First-principles data

According to r²SCAN, tetragonal AgPd6Sc (space group P4/mmm, no. 123) has a spectral reflectance R(λ) at 450 nm of 65 %, a spectral reflectance R(λ) at 550 nm of 55 %, a spectral reflectance R(λ) at 633 nm of 49 % and a spectral reflectance R(λ) at 650 nm of 50 %.
At the r2SCAN+rVV10 level, rhombohedral CaLa2N (space group R-3m, no. 166) shows a spectral reflectance R(λ) at 450 nm of 23 %, a spectral reflectance R(λ) at 550 nm of 43 %, a spectral reflectance R(λ) at 633 nm of 54 % and a spectral reflectance R(λ) at 650 nm of 56 %.
At the r²SCAN level, LaAu11Sn (space group C2/m) shows a spectral reflectance R(λ) at 450 nm of 51 %, a spectral reflectance R(λ) at 550 nm of 63 %, a spectral reflectance R(λ) at 633 nm of 69 % and a spectral reflectance R(λ) at 650 nm of 70 %.
According to r²SCAN, LaYCo4B4 (space group P4/mmm) has a spectral reflectance R(λ) at 450 nm of 40 %, a spectral reflectance R(λ) at 550 nm of 48 %, a spectral reflectance R(λ) at 633 nm of 51 % and a spectral reflectance R(λ) at 650 nm of 52 %.
At the r²SCAN level, tetragonal AgGa3La (space group I-4m2, no. 119) shows a spectral reflectance R(λ) at 450 nm of 58 %, a spectral reflectance R(λ) at 550 nm of 58 %, a spectral reflectance R(λ) at 633 nm of 55 % and a spectral reflectance R(λ) at 650 nm of 54 %.
According to r²SCAN, orthorhombic NiS4Sc6 (space group Cmcm, no. 63) has a spectral reflectance R(λ) at 450 nm of 35 %, a spectral reflectance R(λ) at 550 nm of 42 %, a spectral reflectance R(λ) at 633 nm of 50 % and a spectral reflectance R(λ) at 650 nm of 52 %.
According to r²SCAN, orthorhombic S4Sc6Sn (space group Cmcm, no. 63) has a spectral reflectance R(λ) at 450 nm of 37 %, a spectral reflectance R(λ) at 550 nm of 39 %, a spectral reflectance R(λ) at 633 nm of 58 % and a spectral reflectance R(λ) at 650 nm of 60 %.
At the r²SCAN level, orthorhombic Ca7Li2N2Tl (space group Cmmm, no. 65) shows a spectral reflectance R(λ) at 450 nm of 24 %, a spectral reflectance R(λ) at 550 nm of 28 %, a spectral reflectance R(λ) at 633 nm of 29 % and a spectral reflectance R(λ) at 650 nm of 27 %.